Calculated properties

* gas-phase dissociative ionization e⁻ + HfCl2(OMe) → HfCl2⁺ + OCH3 + 2 e⁻: PBE0-D3(BJ)//ωB97X-D3(BJ) (remark: not checked against measurements) thermochemical threshold energy at 0 K 12.58 eV
* a-Si₃N₄ (F: 4.3 nm⁻², NH: 4.3 nm⁻²), reaction N-H* + Hf(NMe2)4 → N-Hf(NMe2)3* + HNMe2 (Hf(NMe2)4 = tetrakis(dimethylamido)hafnium), simulation cell cross-section 1.16 nm²: r²SCAN+rVV10 (remark: its edge-sharing tetrahedra may be unusually reactive; one patch of a glass that a learned potential made; the slab has a lower form) length of the new Hf-N bond in the product 2.05 Å
* pristine W(110), reaction HfCp(NMe2)3 → Hf(C5H5)(NMe2)2* + NMe2* (HfCp(NMe2)3 = (cyclopentadienyl)tris(dimethylamido)hafnium) at a full inhibitor layer of HCOOH (bound by HCOOH → CHO2* + ½ H2; 7.4 per nm²), less one molecule per cell,, 10 Pa gas pressure, 1.48 nm² cell: transition-state theory on rev-vdW-DF2//r²SCAN+rVV10 (remark: not checked against measurements; from a constrained structure, not a true saddle; the final products' energy is unknown; the inhibitors move aside, over an unknown barrier; with estimated vibrations) log10 of the net rate per site in s⁻¹, ignoring competing reactions (150 °C) -41.9, log10 of the net rate per site in s⁻¹, ignoring competing reactions (250 °C) -35.2, log10 of the net rate per site in s⁻¹, ignoring competing reactions (350 °C) -30.7
* amorphous In-Ga-Zn oxide (In:Ga:Zn = 1:2:1), O atom (bonded to 1 In, 1 Ga and 2 Zn; 3.71 Å from the defect) at an O vacancy (charge 0; the missing O was bonded to 1 In and 2 Ga; nearest metals Ga at 1.4 Å, In at 1.7 Å, Ga at 2.9 Å, Zn at 3.3 Å and Ga at 3.4 Å): LAK on r²SCAN geometries (remark: such values missed their lab check; a learned potential made the glass) quadrupole coupling C_Q of ¹⁷O -3.13 MHz